With r2SCAN+rVV10, we obtain for the polar Pca2₁ phase of HfO₂ with 9.38 cat.% Sc and 9.38 cat.% P (stress-free, one quasi-random Hf26Sc3P3O64 cell, single domain, axis 1 the long one and 3 along the polarization as counted from fluorite) (remark: not checked against measurements; functionals disagree widely) a piezoelectric modulus d33 of 0.0 pm/V and a film piezoelectric modulus d33,f under substrate clamping, along c of -3.07 pm/V. With GGA-PBEsol, we obtain for Yb-substituted polar orthorhombic ZrO₂ with Yb on 18.8% of cation sites and 4.69% of the O sites vacant to compensate it (stress-free, one quasi-random Zr26Yb6O61 cell, single domain, axis 1 the long one and 3 along the polarization as counted from fluorite) (remark: not checked against measurements; the polar phase is strongly distorted; functionals disagree widely) a piezoelectric modulus d33 of 1.2 pm/V and a film piezoelectric modulus d33,f under substrate clamping, along c of 0.80 pm/V. Calculations on Si-doped o-HfO₂ (Pca2₁) at 6.25% of the cation sites, with the dopants layered in successive adjacent cation planes perpendicular to b (stress-free, Hf30Si2O64 cell, single domain, axis 1 the long one and 3 along the polarization as counted from fluorite) with r2SCAN meta-GGA (remark: not checked against measurements; the polar phase is strongly distorted; uncertain, as one strain is very soft; linear only in small strains) yield a piezoelectric modulus d33 of -0.9 pm/V, a piezoelectric modulus d31 of -10.1 pm/V, a piezoelectric modulus d32 of -0.1 pm/V, a piezoelectric modulus d15 of -9.3 pm/V and a piezoelectric modulus d24 of 14.1 pm/V. Calculations on cation-deficient wurtzite GaN with 2.08% of cation sites vacant to compensate Zr on 6.25% of cation sites (stress-free, one quasi-random Ga44Zr3N48 cell, single domain) with r2SCAN+rVV10 (remark: this method missed its lab check) yield a piezoelectric modulus d33 of 3.7 pm/V, a piezoelectric modulus d31 of -1.7 pm/V, a piezoelectric modulus d15 of -3.7 pm/V and a film piezoelectric modulus d33,f under substrate clamping, along c of 2.70 pm/V. Calculations on Cd-substituted polar orthorhombic HfO₂ with Cd on 9.38% of cation sites and 4.69% of the O sites vacant to compensate it (stress-free, one quasi-random Hf29Cd3O61 cell, single domain, axis 1 the long one and 3 along the polarization as counted from fluorite) with r2SCAN meta-GGA (remark: not checked against measurements) yield a piezoelectric modulus d33 of -1.6 pm/V, a piezoelectric modulus d31 of 4.5 pm/V, a piezoelectric modulus d32 of -6.0 pm/V, a piezoelectric modulus d15 of 11.9 pm/V, a piezoelectric modulus d24 of 11.0 pm/V and a film piezoelectric modulus d33,f under substrate clamping, along c of -2.37 pm/V. Calculations on wurtzite AlN with Lu on 8.33% of the cation sites (stress-free, one quasi-random Al44Lu4N48 cell, single domain) with r2SCAN meta-GGA (remark: the same calculation in r2SCAN+rVV10 missed its lab check) yield a piezoelectric modulus d33 of 7.0 pm/V, a piezoelectric modulus d31 of -2.8 pm/V, a piezoelectric modulus d15 of -2.6 pm/V and a film piezoelectric modulus d33,f under substrate clamping, along c of 5.01 pm/V. With r2SCAN+rVV10, we obtain for wurtzite AlN with 16.7% Y on the cation sublattice, the Y atoms filling neighboring basal planes in turn (stress-free, Al40Y8N48 cell, single domain) (remark: this method missed its lab check) a piezoelectric modulus d33 of 6.2 pm/V, a piezoelectric modulus d31 of -2.6 pm/V, a piezoelectric modulus d15 of -12.9 pm/V and a film piezoelectric modulus d33,f under substrate clamping, along c of 4.25 pm/V. Calculations on Ca/Ti co-substituted wurtzite AlN with cation-site fractions of 8.33% Ca and 8.33% Ti (stress-free, one quasi-random Al40Ca4Ti4N48 cell, single domain) with HSE06 hybrid DFT (remark: the same calculation in r2SCAN+rVV10 missed its lab check) yield a piezoelectric modulus d33 of 8.1 pm/V, a piezoelectric modulus d31 of -3.1 pm/V, a piezoelectric modulus d15 of -3.0 pm/V and a film piezoelectric modulus d33,f under substrate clamping, along c of 5.65 pm/V. Calculations on the polar Pca2₁ phase of Hf₀.₅Zr₀.₅O₂ with 12.5 cat.% In and 12.5 cat.% Nb (stress-free, one quasi-random Hf12Zr12In4Nb4O64 cell, single domain, axis 1 the long one and 3 along the polarization as counted from fluorite) with GGA-PBEsol (remark: not checked against measurements) yield a piezoelectric modulus d33 of -2.5 pm/V, a piezoelectric modulus d31 of -6.6 pm/V, a piezoelectric modulus d32 of -1.9 pm/V, a piezoelectric modulus d15 of -5.0 pm/V, a piezoelectric modulus d24 of 9.1 pm/V and a film piezoelectric modulus d33,f under substrate clamping, along c of -4.80 pm/V. Calculations on polar orthorhombic ZrO₂ containing Ge on 6.25% of cation sites and uncompensated V_O on 3.12% of O sites (stress-free, one quasi-random Zr30Ge2O62 cell, single domain, axis 1 the long one and 3 along the polarization as counted from fluorite) with DFT-LDA (remark: not checked against measurements; functionals disagree widely) yield a piezoelectric modulus d33 of -7.7 pm/V and a film piezoelectric modulus d33,f under substrate clamping, along c of -9.96 pm/V. With HSE06 hybrid DFT, we obtain for Mg/Hf co-substituted wurtzite Al₀.₇₅Sc₀.₂₅N with cation-site fractions of 8.33% Mg and 8.33% Hf (stress-free, one quasi-random Al28Sc12Hf4Mg4N48 cell, single domain) (remark: the same calculation in r2SCAN+rVV10 missed its lab check) a piezoelectric modulus d33 of 29.7 pm/V, a piezoelectric modulus d31 of -10.6 pm/V, a piezoelectric modulus d15 of -2.3 pm/V and a film piezoelectric modulus d33,f under substrate clamping, along c of 14.69 pm/V. Calculations on wurtzite AlN with Er on 16.7% of the cation sites (stress-free, one quasi-random Al40Er8N48 cell, single domain) with DFT-LDA (remark: the same calculation in r2SCAN+rVV10 missed its lab check) yield a piezoelectric modulus d33 of 11.3 pm/V, a piezoelectric modulus d31 of -4.8 pm/V, a piezoelectric modulus d15 of -4.1 pm/V and a film piezoelectric modulus d33,f under substrate clamping, along c of 7.03 pm/V. Calculations on the polar Pca2₁ phase of ZrO₂ with 3.12 cat.% Ca and 6.25 cat.% Ta (stress-free, one quasi-random Zr29Ta2CaO64 cell, single domain, axis 1 the long one and 3 along the polarization as counted from fluorite) with GGA-PBEsol (remark: not checked against measurements) yield a piezoelectric modulus d33 of -2.4 pm/V, a piezoelectric modulus d31 of -2.7 pm/V, a piezoelectric modulus d32 of -2.9 pm/V, a piezoelectric modulus d15 of -2.9 pm/V, a piezoelectric modulus d24 of 10.0 pm/V and a film piezoelectric modulus d33,f under substrate clamping, along c of -4.22 pm/V. With r2SCAN+rVV10, we obtain for the polar o-phase of Hf₀.₅Zr₀.₅O₂ (space group Pca2_1) doped with Nb at 12.5% of cation sites and charge-balanced by vacancies on 3.12% of cation sites (stress-free, one quasi-random Zr14Hf13Nb4O64 cell, single domain, axis 1 the long one and 3 along the polarization as counted from fluorite) (remark: not checked against measurements) a piezoelectric modulus d33 of -3.2 pm/V, a piezoelectric modulus d31 of -5.7 pm/V, a piezoelectric modulus d32 of -4.1 pm/V, a piezoelectric modulus d15 of -4.1 pm/V, a piezoelectric modulus d24 of 5.4 pm/V and a film piezoelectric modulus d33,f under substrate clamping, along c of -5.86 pm/V. With DFT-LDA, we obtain for Mg/Zr co-substituted wurtzite GaN with cation-site fractions of 25% Mg and 25% Zr (stress-free, one quasi-random Ga24Mg12Zr12N48 cell, single domain) (remark: the same calculation in r2SCAN+rVV10 missed its lab check) a piezoelectric modulus d33 of 39.2 pm/V, a piezoelectric modulus d31 of -13.7 pm/V, a piezoelectric modulus d15 of -4.1 pm/V and a film piezoelectric modulus d33,f under substrate clamping, along c of 18.72 pm/V. With r2SCAN+rVV10, we obtain for wurtzite Ga₀.₇₅Sc₀.₂₅N with 16.7% Gd on the cation sublattice (stress-free, one quasi-random Ga28Sc12Gd8N48 cell, single domain) (remark: this method missed its lab check) a piezoelectric modulus d33 of 20.8 pm/V, a piezoelectric modulus d31 of -8.3 pm/V, a piezoelectric modulus d15 of -4.4 pm/V and a film piezoelectric modulus d33,f under substrate clamping, along c of 10.72 pm/V. With GGA-PBEsol, we obtain for the polar o-phase of Hf₀.₅Zr₀.₅O₂ (space group Pca2_1) doped with W at 6.25% of cation sites and charge-balanced by vacancies on 3.12% of cation sites (stress-free, one quasi-random Zr15Hf14W2O64 cell, single domain, axis 1 the long one and 3 along the polarization as counted from fluorite) (remark: not checked against measurements) a piezoelectric modulus d33 of -2.6 pm/V, a piezoelectric modulus d31 of -5.0 pm/V, a piezoelectric modulus d32 of -1.9 pm/V, a piezoelectric modulus d15 of -3.9 pm/V, a piezoelectric modulus d24 of 7.6 pm/V and a film piezoelectric modulus d33,f under substrate clamping, along c of -4.67 pm/V. With DFT-LDA, we obtain for Sc-substituted polar orthorhombic ZrO₂ with Sc on 12.5% of cation sites and 3.12% of the O sites vacant to compensate it (stress-free, one quasi-random Zr28Sc4O62 cell, single domain, axis 1 the long one and 3 along the polarization as counted from fluorite) (remark: not checked against measurements; the polar phase is strongly distorted; functionals disagree widely) a piezoelectric modulus d33 of -0.3 pm/V and a film piezoelectric modulus d33,f under substrate clamping, along c of 1.36 pm/V. Calculations on cation-deficient wurtzite GaN with 4.17% of cation sites vacant to compensate Ti on 12.5% of cation sites (stress-free, one quasi-random Ga40Ti6N48 cell, single domain) with GGA-PBEsol (remark: the same calculation in r2SCAN+rVV10 missed its lab check) yield a piezoelectric modulus d33 of 4.3 pm/V, a piezoelectric modulus d31 of -1.8 pm/V, a piezoelectric modulus d15 of -3.0 pm/V and a film piezoelectric modulus d33,f under substrate clamping, along c of 3.14 pm/V. Calculations on wurtzite Al0.67Sc0.33N with Be on 12.5% of the cation sites and compensating vacancies on 4.17% of the N sites (stress-free, one quasi-random Al26Sc16Be6N46 cell, single domain) with GGA-PBEsol (remark: the same calculation in r2SCAN+rVV10 missed its lab check) yield a piezoelectric modulus d33 of 40.4 pm/V, a piezoelectric modulus d31 of -13.7 pm/V, a piezoelectric modulus d15 of -1.7 pm/V and a film piezoelectric modulus d33,f under substrate clamping, along c of 19.43 pm/V. With r2SCAN meta-GGA, we obtain for cation-deficient wurtzite AlN with 2.08% of cation sites vacant to compensate Zr on 6.25% of cation sites (stress-free, one quasi-random Al44Zr3N48 cell, single domain) (remark: the same calculation in r2SCAN+rVV10 missed its lab check) a piezoelectric modulus d33 of 8.5 pm/V, a piezoelectric modulus d31 of -3.0 pm/V, a piezoelectric modulus d15 of -2.4 pm/V and a film piezoelectric modulus d33,f under substrate clamping, along c of 6.47 pm/V. Calculations on polar orthorhombic (Pca21) ZrO2 with Y on 3.12% of the cation sites and V on 3.12% of the cation sites (stress-free, one quasi-random Zr30YVO64 cell, single domain, axis 1 the long one and 3 along the polarization as counted from fluorite) with GGA-PBEsol (remark: not checked against measurements) yield a piezoelectric modulus d33 of -2.4 pm/V, a piezoelectric modulus d31 of -5.1 pm/V, a piezoelectric modulus d32 of -3.3 pm/V, a piezoelectric modulus d15 of -5.4 pm/V, a piezoelectric modulus d24 of 10.6 pm/V and a film piezoelectric modulus d33,f under substrate clamping, along c of -4.87 pm/V. Calculations on Co-substituted polar orthorhombic Hf₀.₅Zr₀.₅O₂ with Co on 6.25% of cation sites and 3.12% of the O sites vacant to compensate it (stress-free, one quasi-random Hf15Zr15Co2O62 cell, single domain, axis 1 the long one and 3 along the polarization as counted from fluorite) with r2SCAN+rVV10 (remark: not checked against measurements) yield a piezoelectric modulus d33 of -1.3 pm/V, a piezoelectric modulus d31 of -0.5 pm/V, a piezoelectric modulus d32 of -2.5 pm/V, a piezoelectric modulus d15 of 0.8 pm/V, a piezoelectric modulus d24 of 8.1 pm/V and a film piezoelectric modulus d33,f under substrate clamping, along c of -2.30 pm/V. With r2SCAN meta-GGA, we obtain for La–Ge co-doped polar o-phase ZrO₂ (Pca2_1) with La on 6.25% and Ge on 3.12% of cation sites, compensated by vacancies on 1.56% of O sites (stress-free, one quasi-random Zr29La2GeO63 cell, single domain, axis 1 the long one and 3 along the polarization as counted from fluorite) (remark: not checked against measurements; uncertain, as one strain is very soft) a piezoelectric modulus d33 of -1.1 pm/V, a piezoelectric modulus d31 of -2.5 pm/V, a piezoelectric modulus d32 of -3.2 pm/V, a piezoelectric modulus d15 of 7.2 pm/V and a piezoelectric modulus d24 of 10.7 pm/V. Calculations on Y–Sc co-doped polar o-phase Hf₀.₅Zr₀.₅O₂ (Pca2_1) with Y on 6.25% and Sc on 6.25% of cation sites, compensated by vacancies on 3.12% of O sites (stress-free, one quasi-random Hf14Zr14Y2Sc2O62 cell, single domain, axis 1 the long one and 3 along the polarization as counted from fluorite) with HSE06 hybrid DFT (remark: not checked against measurements; the polar phase is strongly distorted; functionals disagree widely) yield a piezoelectric modulus d33 of 5.8 pm/V and a film piezoelectric modulus d33,f under substrate clamping, along c of 5.04 pm/V. Calculations on Bi-substituted polar orthorhombic ZrO₂ with Bi on 6.25% of cation sites and 1.56% of the O sites vacant to compensate it (stress-free, one quasi-random Zr30Bi2O63 cell, single domain, axis 1 the long one and 3 along the polarization as counted from fluorite) with r2SCAN+rVV10 (remark: not checked against measurements) yield a piezoelectric modulus d33 of -2.2 pm/V, a piezoelectric modulus d31 of -3.2 pm/V, a piezoelectric modulus d32 of -3.5 pm/V, a piezoelectric modulus d15 of -3.9 pm/V, a piezoelectric modulus d24 of 8.2 pm/V and a film piezoelectric modulus d33,f under substrate clamping, along c of -4.34 pm/V. With HSE06 hybrid DFT, we obtain for polar orthorhombic (Pca21) ZrO2 with Al on 6.25% of the cation sites, Si on 3.12% of the cation sites and compensating vacancies on 1.56% of the O sites (stress-free, one quasi-random Zr29Al2SiO63 cell, single domain, axis 1 the long one and 3 along the polarization as counted from fluorite) (remark: not checked against measurements; the polar phase is strongly distorted) a piezoelectric modulus d33 of -1.4 pm/V, a piezoelectric modulus d31 of -2.6 pm/V, a piezoelectric modulus d32 of -2.5 pm/V, a piezoelectric modulus d15 of -9.7 pm/V, a piezoelectric modulus d24 of 11.2 pm/V and a film piezoelectric modulus d33,f under substrate clamping, along c of -2.92 pm/V. Calculations on wurtzite Al₀.₆₇Sc₀.₃₃N with 8.33% Mg on the cation sublattice and 8.33% O on the anion sublattice (stress-free, one quasi-random Al28Sc16Mg4N44O4 cell, single domain) with GGA-PBEsol (remark: the same calculation in r2SCAN+rVV10 missed its lab check) yield a piezoelectric modulus d33 of 46.7 pm/V, a piezoelectric modulus d31 of -16.2 pm/V, a piezoelectric modulus d15 of -2.3 pm/V and a film piezoelectric modulus d33,f under substrate clamping, along c of 19.81 pm/V. Calculations on wurtzite Al0.75Sc0.25N with Mg on 4.17% of the cation sites and O on 4.17% of the anion sites (stress-free, one quasi-random Al34Sc12Mg2N46O2 cell, single domain) with DFT-LDA (remark: the same calculation in r2SCAN+rVV10 missed its lab check) yield a piezoelectric modulus d33 of 22.2 pm/V, a piezoelectric modulus d31 of -8.2 pm/V, a piezoelectric modulus d15 of -3.1 pm/V and a film piezoelectric modulus d33,f under substrate clamping, along c of 11.98 pm/V. With DFT-LDA, we obtain for Hf₀.₅Zr₀.₅O₂ (Pca2₁) doped with Sn at 6.25% of the cation sublattice (stress-free, one quasi-random Hf15Zr15Sn2O64 cell, single domain, axis 1 the long one and 3 along the polarization as counted from fluorite) (remark: not checked against measurements) a piezoelectric modulus d33 of -3.2 pm/V, a piezoelectric modulus d31 of -2.2 pm/V, a piezoelectric modulus d32 of -2.0 pm/V, a piezoelectric modulus d15 of -2.4 pm/V, a piezoelectric modulus d24 of 7.3 pm/V and a film piezoelectric modulus d33,f under substrate clamping, along c of -4.60 pm/V. With DFT-LDA, we obtain for wurtzite Al₀.₇₅Sc₀.₂₅N doped with Zn on 12.5% of cation sites and charge-compensated by vacancies on 4.17% of the N sites (stress-free, one quasi-random Al30Sc12Zn6N46 cell, single domain) (remark: the same calculation in r2SCAN+rVV10 missed its lab check) a piezoelectric modulus d33 of 28.0 pm/V, a piezoelectric modulus d31 of -9.5 pm/V, a piezoelectric modulus d15 of -2.9 pm/V and a film piezoelectric modulus d33,f under substrate clamping, along c of 15.36 pm/V. With r2SCAN+rVV10, we obtain for polar orthorhombic (Pca21) Hf0.5Zr0.5O2 with Al on 6.25% of the cation sites, Ge on 3.12% of the cation sites and compensating vacancies on 1.56% of the O sites (stress-free, one quasi-random Zr15Hf14Al2GeO63 cell, single domain, axis 1 the long one and 3 along the polarization as counted from fluorite) (remark: not checked against measurements; uncertain, as one strain is very soft) a piezoelectric modulus d33 of -2.4 pm/V, a piezoelectric modulus d31 of -7.4 pm/V, a piezoelectric modulus d32 of -2.2 pm/V, a piezoelectric modulus d15 of -8.3 pm/V and a piezoelectric modulus d24 of 12.3 pm/V.